HSE06-D3(BJ)//r²SCAN+rVV10 predicts that the reaction C2H5* + H* → C2H6(g) (recombinative desorption) at two top atoms that face each other across a trough (Al-C2H5 and N-H) on otherwise clean AlN(10-10) (1.23 nm² cell) (remark: not checked against measurements; the initial surface has a lower form) has a reaction energy to the separated products of 1.18 eV.

r²SCAN+rVV10 predicts that the ligand transfer O* + Hhfac → O-H* + hfac*, which hands hfac to a top La atom (originally bonded to 6 O) on bare hexagonal La2O3(0001) (1.20 nm² cell) (remark: not checked against measurements) has an energy of reaction, separated reactants to product of -2.35 eV.

RPBE//rev-vdW-DF2 gives scission of surface-bound CH3OH into surface-bound CH3 and OH on Ru(10-15) predosed with O to 8.9 atoms/nm² (simulation cell of 1.35 nm² in the surface plane) (remark: not checked against measurements; the layer rearranges into a higher form than its reference, and a lower one may exist; the search may have missed a lower arrangement of the layer) a ΔEr (each adsorbed species calculated separately) of 0.27 eV.

r²SCAN+rVV10 predicts that the etch step *OH + *OH → *O + H2O(g) (H2O forming from OH and a neighbouring OH; once the site has reacted with 2 HF) on bare monoclinic WO3(001) (1.08 nm² cell) (remark: not checked against measurements; other bonds change too; the initial surface may have a lower form) has a ΔE to separated products, best site found of 0.76 eV.

RPBE//rev-vdW-DF2 predicts that the dissociation of adsorbed CH3OH to adsorbed CH3 and OH on the Mo(110) surface with N(CH3)2 preadsorbed at a coverage of 4.5 nm⁻² (simulation cell of 1.12 nm² in the surface plane) (remark: not checked against measurements; the layer rearranges into a higher form than its reference, and a lower one may exist) has a ΔEr (each adsorbed species calculated separately) of -0.70 eV.

RPBE//rev-vdW-DF2 gives the elementary step O3(ad) → O2(ad) + O(ad) on acac-modified Ir(111) (ligand density 1.9 nm⁻²) (1.61 nm² cell, acac: acetylacetonate) (remark: not checked against measurements; an adsorbed state may be short-lived; it may split as it lands) a ΔEr (each adsorbed species calculated separately) of -2.14 eV.

optB88-vdW//rev-vdW-DF2 predicts that N2O* → NO* + N* on EtCp-precovered Rh(111) (1.9 EtCp/nm²) (simulation cell of 1.57 nm² in the surface plane) (remark: not checked against measurements) has a ΔEr (each adsorbed species calculated separately) of -1.61 eV.

r²SCAN+rVV10 predicts that the reaction Si-H + HCl → Si-Cl + H2 of one molecule with one Si-H bond in a-SiCN:H with 21 at.% H (modeled as Si46N32C26H28) (arithmetic mean across 3 typical bonds) (remark: this method missed its lab check on reaction energies; the glass is a bond-switching model; this glass's gap and easiest reactions may be those of defects; many such bonds gave no path) has an overall reaction energy from the separated molecule and glass to the reacted glass and gaseous by-product (negative if exothermic) of -0.93 eV.

optB88-vdW//rev-vdW-DF2 gives the reaction CH3NC(CH3)(O)NCH2* → CH3NC(CH3)O* + CH2N* on Co(0001) (remark: not checked against measurements) a ΔEr (each adsorbed species calculated separately) of -1.43 eV.

RPBE//r²SCAN+rVV10 predicts that the reaction O-SiH2I* + OH → O-SiH2(OH)* + I (ligand's substitution by a radical; following O-H* + SiH2I2 → O-SiH2I* + HI; the grafted Si is bonded to one O of the surface) on low-cristobalite SiO2(101) with 4.9 single silanol groups per square nanometre (1.63 nm² slab cell) (remark: not checked against measurements; the products apart lie too high, without the free I atom's spin-orbit coupling) has a reaction energy from separated reactants to separated products of -2.11 eV and an energy required to desorb the gaseous product of -0.18 eV.

RPBE//rev-vdW-DF2 predicts that Al(CH3)ClI* → AlClI* + CH3* on the Al/Cu-terminated η2-CuAl(001) surface, indexed with b < c < a (remark: this method puts whole depositions too far uphill) has a ΔEr (each adsorbed species calculated separately) of 0.31 eV.

PBE0-D3(BJ) on r²SCAN+rVV10 geometries predicts that the reaction Si-H + NH3 → Si-NH2 + H2 of one molecule with one Si-H bond in silicon (amorphous, hydrogenated, 10 at.% H, cell formula H12Si108) (reacting bond 1.5 Å long, chosen for a low transition-state energy, attacked atom Si bonded to H (1.50 Å) and three Si (2.35, 2.36, 2.38 Å), leaving atom H bonded to 1 Si) (remark: the same calculation in r2SCAN+rVV10 missed its lab check on reaction energies; a learned potential made the glass; some cells of the glass have a lower form) has an overall reaction energy from the separated molecule and glass to the reacted glass and gaseous by-product (negative if exothermic) of -0.35 eV.

rev-vdW-DF2 on r²SCAN+rVV10 geometries predicts that the reaction Si-CH3 + H2S → Si-SH + CH4 of one molecule with one Si-CH3 bond in organosilicate glass (SiCOH) with one methyl group to each Si (modelled as Si22C22O33H66) (at one 1.85 Å bond picked as typical, with the attacked Si bonded to 3 O and 1 C, and the leaving C to 3 H and 1 Si at angles of 110°, 111° and 112° to the bond) (remark: the same calculation in r2SCAN+rVV10 missed its lab check on reaction energies; the glass is a bond-switching model) has an overall reaction energy from the separated molecule and glass to the reacted glass and gaseous by-product (negative if exothermic) of -0.69 eV.

RPBE//rev-vdW-DF2 predicts that the elementary step H2* → 2 H* on the Al/Rh-terminated (110) surface of RhAl bearing 3.0 preadsorbed N(CH3)2 per nm² (simulation cell of 1.01 nm² in the surface plane) (remark: not checked against measurements; it may split as it lands) has a ΔEr (each adsorbed species calculated separately) of -0.56 eV.

rev-vdW-DF2 on r²SCAN+rVV10 geometries predicts that the reaction Ge-Ge + H2 → Ge-H + H-Ge of one molecule with one Ge-Ge bond in GeSe in non-crystalline form (lowest value found among bonds of this type) (remark: the same calculation in r2SCAN+rVV10 missed its lab check on reaction energies; a learned potential made the glass) has a ΔEr with respect to the isolated gas molecule and the empty glass host (exothermic if < 0) of 0.40 eV.

RPBE//rev-vdW-DF2 gives AlCl3F* → AlCl3* + F* on the Al-terminated D0₂₃ ZrAl3(110) surface (remark: this method puts whole depositions too far uphill) a ΔEr (each adsorbed species calculated separately) of -0.30 eV.

r²SCAN+rVV10 gives the etch step *OH + *OH → *O + H2O(g) (H2O forming from OH and a neighbouring OH; once the site has reacted with 2 HCl) on adsorbate-free RuO2(110) (lateral cell area of 1.18 nm²) (remark: not checked against measurements; other bonds change too; r2SCAN+rVV10's magnetism here may be an artefact; the initial surface may have a lower form) a ΔE to separated products, best site found of 2.00 eV.

r²SCAN on r²SCAN+rVV10 geometries gives the reaction Na-O + H2 → Na-H + H-O of one molecule with one Na-O bond in Na2Si2O5 in non-crystalline form (arithmetic mean across 2 typical bonds) (remark: the same calculation in r2SCAN+rVV10 missed its lab check on reaction energies; a learned potential made the glass; the search is unsure in glasses with a metal; many such bonds gave no path; at some sites the attacked bond doesn't fully break; at some sites it includes a lasting rearrangement of the glass) a ΔEr with respect to the isolated gas molecule and the empty glass host (exothermic if < 0) of 1.66 eV.

optB88-vdW//rev-vdW-DF2 predicts that the reaction CH3CCH* → CH2CCH* + H* on Mo/Si-terminated tetragonal MoSi2(110) (remark: not checked against measurements) has a ΔEr (each adsorbed species calculated separately) of 0.56 eV.

optB88-vdW//rev-vdW-DF2 gives Hf(CH3)(ads) → Hf(CH2)(ads) + H(ads) on HfN(100) with mixed Hf/N termination (remark: this method puts whole depositions too far uphill) a ΔEr (each adsorbed species calculated separately) of -0.23 eV.

RPBE//r²SCAN+rVV10 gives the etch step *GaCl2 + *N + HF(g) + H2O(g) → *GaCl2-F + *N-H + H2O(g), where F is shared with Ga (HF splitting its H-F bond over GaCl2 and N, with H2O as the proton's relay) on GaN(0001), with three Cl for every four top Ga atoms (1.05 nm² cell) (remark: not checked against measurements; other bonds change too; the polar slab has an unscreened field; the product isn't quite the equation's) a reaction energy from the separated reactants to the separated products of 1.20 eV, an energy change from the separated reactants to the products as adsorbed, desorption not included of 1.05 eV and an E_des(product) of 0.16 eV.

rev-vdW-DF2 on r²SCAN+rVV10 geometries predicts that the reaction Ti-O + NH3 → Ti-NH2 + H-O of one molecule with one Ti-O bond in SrTiO3 in non-crystalline form (arithmetic mean across 3 typical bonds) (remark: the same calculation in r2SCAN+rVV10 missed its lab check on reaction energies; a learned potential made the glass; the search is unsure in glasses with a metal; at some sites the attacked bond doesn't fully break) has a ΔEr with respect to the isolated gas molecule and the empty glass host (exothermic if < 0) of 1.44 eV.

rev-vdW-DF2 predicts that H2* → 2 H* on aluminum/nickel-terminated NiAl(110) precovered with 14.9 hydrogen atoms per square nanometre (simulation cell of 0.94 nm² in the surface plane) (remark: not checked against measurements; the layer rearranges into a higher form than its reference, and a lower one may exist) has a ΔEr (each adsorbed species calculated separately) of -0.13 eV.

RPBE//r²SCAN+rVV10 predicts that the reaction C2H5* → H* + C2H4(g) (β-hydride elimination; the group's β H atom goes to the Si atom that bore the alkyl) at the two atoms of one dimer (Si-C2H5 and Si-H) on otherwise H-covered 3C-SiC(001)-2×1 (1.52 nm² cell) (remark: not checked against measurements; other bonds change too) has a ΔE_rxn (separated products) of 2.33 eV, a reaction energy, final state = products on the surface before desorption of 2.44 eV and an energy required to desorb the gaseous product of -0.12 eV.

r²SCAN+rVV10//rev-vdW-DF2 gives Ta(CH3)2(NH3)Cl2* → Ta(CH3)2(NH2)Cl2* + H* on the N-terminated ε-TaN(10-11) surface (remark: this method puts whole depositions too far uphill; a bond is so stretched that an adsorbate may be little more than its pieces) a ΔEr (each adsorbed species calculated separately) of -1.44 eV.

optB88-vdW//rev-vdW-DF2 gives the reaction AlH(CH3)2* → Al(CH3)2* + H* on Al-terminated γ-TiAl(110) precovered with 3.7 CH3CH(CH3)O per nm² (simulation cell of 1.37 nm² in the surface plane) (remark: this method puts whole depositions too far uphill; an adsorbed state may be short-lived; the layer rearranges into a higher form than its reference, and a lower one may exist; the search may have missed a lower arrangement of the layer) a ΔEr (each adsorbed species calculated separately) of -0.82 eV.

RPBE//rev-vdW-DF2 gives the reaction Si2H6* → 2 SiH3* on Si-terminated CoSi2(111) precovered with 2.7 (Cp) per nm² (simulation cell of 1.49 nm² in the surface plane) (remark: not checked against measurements; the search may have missed a lower arrangement of the layer) a ΔEr (each adsorbed species calculated separately) of -0.53 eV.

r²SCAN+rVV10//rev-vdW-DF2 predicts that the elementary step *Ti(CH3)Cl3 → *Ti(CH3)Cl2 + *Cl on the Si/Ti-terminated (131) facet of TiSi2 (C54 structure, a < b < c) (remark: this method puts whole depositions too far uphill) has a ΔEr (each adsorbed species calculated separately) of -1.00 eV.

r²SCAN+rVV10//rev-vdW-DF2 predicts that the reaction Ni(tmeda)Cl2* + AlI2* → Ni(tmeda)Cl* + AlClI2* on Al-terminated Ni2Al3(10-11) (tmeda: tetramethylethylenediamine) (remark: this method puts whole depositions too far uphill) has a ΔEr (each adsorbed species calculated separately) of -0.79 eV.

r²SCAN+rVV10//rev-vdW-DF2 predicts that the surface reaction SiHN(CH3)2(a) → N(CH3)2(a) + SiH(a) on NiSi(010) terminated by both Ni and Si atoms (cell with b < a < c) (remark: not checked against measurements) has a ΔEr (each adsorbed species calculated separately) of 0.18 eV.

RPBE//r²SCAN+rVV10 gives the reaction BCl3 → BCl2* + Cl* (dissociative adsorption) on clean (100) surface of TiN (1.16 nm² slab cell) (remark: not checked against measurements) a product energy referenced to the separated reactants of -0.70 eV and a reaction energy ΔE, separated reactants → product, at the most favorable site found of -1.03 eV.

r²SCAN+rVV10//rev-vdW-DF2 predicts that the reaction AlH(CH3)2* → AlH(CH3)* + CH3* on Al/Co-terminated CoAl(110) precovered with 6.6 CO per nm² (0.91 nm² cell) (remark: this method puts whole depositions too far uphill; the slab's lower magnetic state isn't used) has a ΔEr (each adsorbed species calculated separately) of -0.60 eV.